Simulation summary

[r²SCAN] intermetallic La3ZnGa2 in No. 164: bare intraband plasma frequency ħω_p = 2.91 eV, lowest plasmon energy ħω_pl = 12.29 eV, plasmonic quality factor −ε_1/ε_2 at 633 nm = 0.07, percentage of solar radiation absorbed by an opaque slab = 39 %, light transmittance τ_v of a 10 nm layer = 18 %, spectral width of the hyperbolic regime = 0.00 eV
[r²SCAN] Y3ScMg12 in P4/mmm: R(450 nm) = 47 %, R(550 nm) = 52 %, R(633 nm) = 57 %, R(650 nm) = 59 %
[r²SCAN] Hf3MoC4 in R-3m: R(450 nm) = 39 %, R(550 nm) = 43 %, R(633 nm) = 49 %, R(650 nm) = 50 %
[r²SCAN] Ba6Au3Ga in P21/m: shortest Ba–Au bond length = 3.24 Å, shortest Ba–Ga bond length = 3.52 Å
[r²SCAN] lanthanum ruthenium rhodium boride (LaRuRh2B) in No. 123: formation energy = -0.53 eV/atom
[r²SCAN+rVV10] Gd2PoS2 in No. 164: electron effective mass = 1.00 m₀
[r²SCAN] AuBaGe2SiSr in No. 69: formation energy = -0.71 eV/atom
[r²SCAN shifted to the HSE06 gap] As2O6Pb in No. 162: direct absorption onset at α = 1 μm⁻¹ = 4.28 eV, calculated onset energy in excess of the band gap E_g = 0.42 eV, direct absorption onset at α = 10 μm⁻¹ = 5.07 eV, direct-transition absorption coefficient α(589 nm) = 0.00 per μm, ideal solar cell efficiency η (thickness L = 0.5 μm, direct absorption) = 0.0 %
[r²SCAN] Mg3TiPt2 in Fd-3m: mean Bader atomic volume of magnesium = 7.4 Å3, mean Bader atomic volume of titanium = 9.9 Å3, mean Bader atomic volume of platinum = 37.4 Å3
[r²SCAN+rVV10] Ag2BaGeS3Se in No. 1: hole mass 22° off the ab-plane normal = 0.36 m₀, hole eff. mass (23° from [1−10]) = 0.41 m₀, hole eff. mass (12° from [110]) = 0.74 m₀
[r²SCAN] intermetallic MnPd9Pt2 in No. 123: second-order elastic constant C11 = 241 GPa, second-order elastic constant C12 = 169 GPa, second-order elastic constant C13 = 161 GPa, second-order elastic constant C33 = 239 GPa, second-order elastic constant C44 = 84.0 GPa, second-order elastic constant C66 = 96.2 GPa
[r²SCAN+rVV10] rubidium yttrium gold telluride (RbYAuTe3) in No. 63: Te 5s-band center vs. E_F (occupied states) = -10.58 eV, occupation n_5p per Te atom = 4.6, Te 5p-band center vs. E_F (occupied states) = -1.92 eV
[r²SCAN] intermetallic Sr2ZnGa4Al3 in No. 115: Re(ε) at 633 nm = 8.1, ε″(633 nm) = 26
[r²SCAN] rubidium cadmium fluoride (Rb3Cd4F12) in No. 229: intraband plasma frequency = 1.81 eV, r.m.s. Fermi speed = 2.63 ×10⁵ m/s, λ × ρ_0 = 39.9 ×10⁻¹⁶ Ω m²
[r²SCAN] sodium uranium sulfide (Na7US6) in No. 146: largest magnetic moment from the spin density integrated over an atomic sphere = 1.21 Bohr magnetons
[r²SCAN] rubidium actinium mercury oxide (RbAcHgO3) in No. 11: mean net atomic charge of Rb from Bader analysis = 0.84 e, mean net atomic charge of Hg from Bader analysis = 0.77 e, mean net atomic charge of Ac from Bader analysis = 2.24 e, mean net atomic charge of O from Bader analysis = -1.28 e
[r²SCAN] intermetallic CaY3Mg2 in No. 123: occupation n_4d per Y atom = 2.4, Y 4d-band center vs. E_F (occupied states) = -0.90 eV
[r²SCAN+rVV10] barium scandium tantalum selenide (Ba2ScTaSe6) in No. 225: ΔE_hull = 86 meV per atom, cohesive energy per atom = 5.03 eV/atom, crystal density = 5.93 g/cc, ΔE_f with SOC = -1.709 eV/atom
[r²SCAN] Ca2AuSn in Fm-3m: reflectance trough wavelength = 550 nm, dip reflectivity R_dip = 52 %
[r²SCAN] AgRhF6 in P21/c: cell volume per atom = 13.9 Å^3/atom
[r²SCAN+U] cobalt orthovanadate (Co3V2O8) in No. 36: mean net atomic charge of Co from Bader analysis = 1.47 e, mean net atomic charge of V from Bader analysis = 2.28 e, mean net atomic charge of O from Bader analysis = -1.12 e
[r²SCAN] intermetallic Ta2Mn3Al in No. 194: mean net atomic charge of Ta from Bader analysis = 0.57 e, mean net atomic charge of Mn from Bader analysis = -0.69 e, mean net atomic charge of Al from Bader analysis = 0.93 e
[r²SCAN+rVV10] ClPaRbSe2 in No. 11: formation energy = -1.85 eV/atom
[r²SCAN+rVV10 shifted to the HSE06 gap] CaAgSb in P63mc: real part of the refractive index at 589 nm with the electric field perpendicular to c = 4.35, refractive index n_c at 589 nm = 4.45